[HSE03] EuPd3 intermetallic, (111)-oriented slab, ca. 7 Å thick, outermost europium exchanged for yttrium: net magnetic moment μ = 0.51 μB per atom
[r2SCAN+rVV10] Hf3Zr2S4Se6, Sb-on-Hf substitution (next to 6 Se) in a sheet, 1-in-6 replacement (remark: doubtful): total magnetic moment per cell = 0.333 μ_B, maximum atom-resolved spin moment = 0.042 μ_B
[PBEsol] HoCo2Si2 in I4/mmm, (100) surface, 3.8 Å film: workfunction = 4.20 eV
[LDA] A15 V3Pd: DOS near EF (about ±0.4 eV) = 1.391 states/eV per atom
[PET-OMat-S (machine-learned potential)] FePt3Ga intermetallic in C2/c, no. 15, (100) facet, 8.7 Å thick film: surface energy = 1.33 J m-2
[optB86b-vdW] bismuth indate (BiInO3) in R3c, no. 161, Ga-on-In substitution, 1-in-8 replacement: calculated maximum bandgap in the neighbourhood of the Fermi energy = 3.082 eV, calculated occupied-unoccupied gap = 3.082 eV
[WC] BaSr2Pd intermetallic in Cmcm, no. 63, (001) facet, 15.5 Å thick film: workfunction = 2.48 eV
[AM05] magnesium mercury zinc telluride (Mg2HgZnTe4) in P3m1, no. 156, (11-20) facet, 6.7 Å thick film: valence band maximum below the vacuum level = 5.35 eV
[TASK] chalcopyrite zinc silicon diphosphide in I-42d, no. 122, Pb-on-Si substitution, Pb doping level: 25%: calculated maximum bandgap in the neighbourhood of the Fermi energy = 1.207 eV, calculated occupied-unoccupied gap = 1.207 eV [experimental value: undoped ZnSiP2 (chalcopyrite, I-42d): band gap 2.07 eV (298 K, pseudodirect, possibly indirect)]
[r2SCAN] NbSiSb in P4/nmm: formation enthalpy = -0.46 eV atom⁻¹
[HSE06+D3] LiYI4 in P2/m, sheet, 1 layer: average nearest-neighbour interatomic distance = 3.003 Å, distance between the outermost atomic planes = 3.589 Å, a = 4.326 Å, b-axis lattice constant = 7.443 Å
[PBEsol] Y8GeAs3Te3 in R-3m: DOS near EF (about ±0.4 eV) = 0.438 states/eV per atom
[HISS] barium copper antimonide (BaCu2Sb2) in P4/nmm, no. 129, (100) facet, 6.9 Å thick film: calculated energy band gap = 0.00 eV
[PET-OMAD-S (machine-learned potential)] lithium hydroselenide (LiHSe) in Ama2, no. 40: V/N = 17.4 Å3/atom
[PET-MAD-S 1.6 (machine-learned potential)] sodium indium antimonide (NaInSb) in P1, no. 1, neutral Na interstitial, relative to the pure elements, supercell of 36 atoms (remark: doubtful): formation energy E_f = -0.59 eV
[r2SCAN+rVV10] Ba2SrCaBi2 intermetallic in P-4m2, no. 115: V/N = 40.4 Å3/atom
[r2SCAN] BeZnGe2As4 in I-4, (100) surface, 13.8 Å film: electron affinity (EA) = 4.30 eV
[HSE06+D3(BJ)] 4H(b)-tantalum(IV) selenide, Na-on-Ta substitution (site 2 of 2), Na doping level: 6.25% (remark: doubtful: the cells may differ in a second way, such as a distortion that only some of them made, so their differences needn't come from the stated change): DOS near EF (about ±0.4 eV) = 0.365 states/eV per atom
[BEEF-vdW] CuZnHgBSe4 in C2, no. 5 (remark: doubtful: it includes the strain energy of another functional's geometry): CuHg2BSe4–CuZn2BSe4 mixing energy (I-4 endmembers as reference) = -10.36 meV/atom
[HISS+SOC] MgZn3Se3Te(11-20) surface in R3m, no. 160, 8.2 Å thick film: valence band maximum below the vacuum level = 6.29 eV
[HSE06] RhPCl2, Te-on-P substitution in a sheet, 1-in-9 replacement: energy of substitution = 1.75 eV
[PBEsol] chromium platinum boride (Cr2Pt6B) in Fm-3m, no. 225, (111) facet, 9.2 Å thick film: average nearest-neighbour interatomic distance = 2.223 Å, slab thickness between the outermost nuclei = 6.965 Å, smallest interatomic separation = 2.050 Å
[PET-MAD-S 1.6 (machine-learned potential)] SrYAgSe3 in Cmcm, Br substituting for Se (5-fold site), 1 in 18: energy of substitution = -0.04 eV
[HSE06] Ti2RuAl3 intermetallic in P6_3/mmc, no. 194, neutral Al vacancy, 36-site supercell: DOS near EF (about ±0.4 eV) = 0.536 states/eV per atom
[r2SCAN] YScZn6 intermetallic in P4/mmm, no. 123, neutral Zn vacancy (next to 2 Sc, 4 Y and 8 Zn), 32-site supercell: DOS near EF (about ±0.4 eV) = 0.305 states/eV per atom
[PBE0] NbOBrI2 in C2, neutral O vacancy, 30-atom cell (remark: doubtful): calculated maximum bandgap in the neighbourhood of the Fermi energy = 1.289 eV
[r2SCAN+D3(BJ)] Ba2AgO6I in R-3, no. 148: calculated maximum bandgap in the neighbourhood of the Fermi energy = 1.003 eV, calculated occupied-unoccupied gap = 1.003 eV
[HISS] LaAu3Al3 intermetallic, (100)-oriented slab, thickness ≈ 9 Å, indices referred to the ordered cell: calculated energy band gap = 0.00 eV
[r2SCAN] Cr3Si-type trimolybdenum silicide, Re-on-Si substitution, 1-in-8 replacement: DOS near EF (about ±0.4 eV) = 0.573 states/eV per atom
[MS1] Zr6MoAg intermetallic in C2/m, no. 12, Pb-on-Mo substitution, 1-in-4 replacement: DOS near EF (about ±0.4 eV) = 1.033 states/eV per atom
[r2SCAN] silver copper fluoride (AgCuF6) in R-3, no. 148, (11-20) facet, 7.9 Å thick film: surface energy = 0.72 J m-2
[PET-OMAD-S (machine-learned potential)] Zn8SSe7 in P3m1, Cl substituting for Se (site 3 of 7), 1 in 21: energy of substitution = 0.42 eV